Computed values

r²SCAN molecular dynamics run on bare Pt(111), one impact of a neutral 6.8 eV Xe atom, incident at 45° from the normal, on a line that passes 0.97 Å from Pt at the top and 1.34 Å from Pt at the top, slab at 0 K, depths below the host's highest atom, negative above it (remark: one trajectory, not a mean) finished: slab KE at t = 129 fs = 0.78 eV, slab KE at t = 135 fs = 1.10 eV, slab KE at t = 193 fs = 1.12 eV, slab KE at t = 246.9 fs = 0.76 eV, slab KE at t = 273.8 fs = 0.87 eV, slab KE at t = 327.9 fs = 1.37 eV
r²SCAN molecular dynamics run on bare W(110), one impact of a neutral 25 eV Cl atom, incident along the normal, on a line that passes 0.87 Å from W at the top and 0.84 Å from W 2.1 Å below the top, slab at 0 K, depths below the host's highest atom, negative above it (remark: one trajectory, not a mean) finished: slab KE at t = 31.5 fs = 7.88 eV, slab KE at t = 38.7 fs = 8.21 eV, slab KE at t = 45.4 fs = 7.42 eV, slab KE at t = 51.7 fs = 5.88 eV, slab KE at t = 58.2 fs = 4.92 eV, slab KE at t = 64.8 fs = 4.80 eV
r²SCAN molecular dynamics run on Si(100)-2×1 fully covered by H-Si-Si-H dimers, one impact of a neutral 25 eV Ar atom, incident along the normal, aimed at a point 0.1 Å from the middle of the widest gap between the top atoms, on a line that passes 1.91 Å from Si 1.2 Å below the top and 0.15 Å from Si 2.5 Å below the top, slab at 0 K, depths below the host's highest atom, negative above it (remark: one trajectory, not a mean) finished: slab KE at t = 39.9 fs = 5.11 eV, slab KE at t = 41.8 fs = 7.76 eV, slab KE at t = 166.4 fs = 4.14 eV, slab KE at t = 291.8 fs = 5.40 eV, slab KE at t = 417.2 fs = 3.18 eV, slab KE at t = 542.6 fs = 2.77 eV